ordered Ga0.75Al0.25Sb [I-42m] by an independent-particle absorption spectrum (r2SCAN+rVV10, shifted to HSE06's gap) => limiting solar efficiency of a film 100 nm thick 16.5 %, birefringence at 589 nm 0.007, refractive index at 589 nm 4.63, computed height of the onset of absorption above the band gap 0.15 eV
SnSbSe2Cl [R3m] by an independent-particle absorption spectrum (r2SCAN+rVV10, shifted to HSE06's gap) => limiting solar efficiency of a film 100 nm thick 26.6 %, birefringence at 589 nm 1.415, refractive index at 589 nm 4.92, computed height of the onset of absorption above the band gap 0.03 eV
tetragonal caesium tin iodide by an independent-particle absorption spectrum (r2SCAN+rVV10, shifted to HSE06's gap) => limiting solar efficiency of a film 100 nm thick 14.7 %, birefringence at 589 nm 0.082, refractive index at 589 nm 3.07, computed height of the onset of absorption above the band gap 0.15 eV
LiCaP [P4/nmm] by an independent-particle absorption spectrum (r2SCAN+rVV10, shifted to HSE06's gap) => limiting solar efficiency of a film 100 nm thick 16.5 %, birefringence at 589 nm 0.069, refractive index at 589 nm 2.93, computed height of the onset of absorption above the band gap 0.07 eV
Ta2Pt3S8 [Pbam] by r2SCAN with independent particles and HSE06's gap => limiting solar efficiency of a film 100 nm thick 22.6 %
Na2AgAs [Cmcm] by r2SCAN with independent particles and HSE06's gap => limiting solar efficiency of a film 100 nm thick 22.4 %
Ta2Ni3S8 [Pbam] by r2SCAN with independent particles and HSE06's gap => limiting solar efficiency of a film 100 nm thick 24.9 %
LiSrP [P4/nmm] by an independent-particle absorption spectrum (r2SCAN+rVV10, shifted to HSE06's gap) => limiting solar efficiency of a film 100 nm thick 20.7 %, birefringence at 589 nm 0.094, refractive index at 589 nm 2.92, computed height of the onset of absorption above the band gap 0.00 eV
RbGeI3 (rubidium germanium triiodide) [R3c] by an independent-particle absorption spectrum (r2SCAN+rVV10, shifted to HSE06's gap) => limiting solar efficiency of a film 100 nm thick 21.7 %, birefringence at 589 nm 0.091, refractive index at 589 nm 3.16, computed height of the onset of absorption above the band gap 0.11 eV